Computed values

r2SCAN+U predicts that Li2NiAlO4 (P2/m, no. 10) has a hole mass (along b) of 6.0 m_e, a hole mass (at 9° from a) of 6.6 m_e and a hole mass (at 9° from the normal to the ab plane) of 22 m_e.
r2SCAN+U predicts that Li2CoFeO4 (Imma) has a hole mass (along b) of 0.85 m_e and a hole mass (along a) of 3.2 m_e.